First-principles data

## Sc₃Cu₃SiGe₂ [P-62m, no. 189]
PET-OMat-S (machine-learned potential) results
shear modulus (Hill average): 69.71 GPa
Young's modulus (Hill average): 172.1 GPa
elastic constant C11: 181.4 GPa
elastic constant C12: 59.59 GPa
elastic constant C13: 74.66 GPa
elastic constant C33: 191.5 GPa

## K₂Li₂ThO₄ [C2/m, no. 12]
MACE-MPA-0 (machine-learned potential) results
shear modulus (Hill average): 22.93 GPa
Young's modulus (Hill average): 58.71 GPa
Poisson's ratio (Hill average): 0.280
longitudinal speed of sound in a polycrystal: 4.128 km/s
transverse speed of sound in a polycrystal: 2.280 km/s
elastic Debye temperature: 298.7 K

## ordered In₀.₅Al₀.₅P₀.₅Sb₀.₅ [P222₁, no. 17]
MACE-MPA-0 (machine-learned potential) results
shear modulus (Hill average): 25.85 GPa
Young's modulus (Hill average): 67.73 GPa
Poisson's ratio (Hill average): 0.310
Vickers hardness (empirical estimate): 3.903 GPa
longitudinal speed of sound in a polycrystal: 4.615 km/s
transverse speed of sound in a polycrystal: 2.421 km/s

## TaNb₄Mo [Cmmm, no. 65]
MACE-MPA-0 (machine-learned potential) results
shear modulus (Hill average): 30.94 GPa
Young's modulus (Hill average): 88.15 GPa
highest zone-centre vibration of the computed cell: 241.5 cm⁻¹
energy of mixing from Nb5Mo and Ta5Mo in the Cmmm structure: 2.387 meV/atom
Poisson's ratio (Hill average): 0.424
longitudinal speed of sound in a polycrystal: 4.834 km/s

## CdGa₄Sb₄Te [R3m, no. 160]
DFT-PBEsol results
shear modulus (Hill average): 26.21 GPa
Young's modulus (Hill average): 66.66 GPa
elastic constant C11: 86.84 GPa
elastic constant C12: 29.71 GPa
elastic constant C13: 26.89 GPa
elastic constant C33: 98.08 GPa

## AgCuZnAl [P4mm, no. 99]
PET-OMat-S (machine-learned potential) results
remark: doubtful: it relaxed to a cell whose proportions differ from the given one's by over 8%
shear modulus (Hill average): 25.83 GPa
Young's modulus (Hill average): 71.17 GPa
elastic constant C11: 137.4 GPa
elastic constant C12: 81.60 GPa
elastic constant C13: 94.16 GPa
elastic constant C33: 93.15 GPa

## ordered Cs₀.₅Na₀.₅ZnSb [P-3m1, no. 164]
SevenNet-l3i5 (machine-learned potential) results
shear modulus (Hill average): 12.48 GPa
Young's modulus (Hill average): 31.81 GPa
elastic constant C11: 65.02 GPa
elastic constant C12: 27.99 GPa
elastic constant C13: 11.32 GPa
elastic constant C33: 21.00 GPa

## Y₃LiNiCuAl₃ [P-6, no. 174]
PET-OMat-S (machine-learned potential) results
shear modulus (Hill average): 28.66 GPa
Young's modulus (Hill average): 75.22 GPa
elastic constant C11: 102.3 GPa
elastic constant C12: 39.69 GPa
elastic constant C13: 59.21 GPa
elastic constant C33: 79.96 GPa